NiAs-type ScTe | GGA-PBEsol | lattice constant a: 4.042 Å | lattice constant c: 6.939 Å | density: 5.836 g/cm³ | mean distance to the nearest neighbour: 2.908 Å | shortest distance from Te to its first shell of neighbours: 2.908 Å | longest distance from Te to its first shell of neighbours: 2.908 Å [observed: a = 4.12, c = 6.748 Å (NiAs type), density = 5.65 g/cm³ (hexagonal, 298 K)]
CGeSnV (No. 160) | rev-vdW-DF2 | lattice constant a: 3.142 Å | lattice constant c: 25.13 Å | density: 5.897 g/cm³ | mean distance to the nearest neighbour: 2.190 Å
Mn2O14Sb3Y3 (No. 166) | PBE+U | lattice constant a: 7.462 Å | lattice constant c: 17.49 Å
CNNbTa (No. 156) | GGA-PBEsol | lattice constant a: 2.978 Å | lattice constant c: 5.700 Å | density: 11.38 g/cm³ | mean distance to the nearest neighbour: 2.227 Å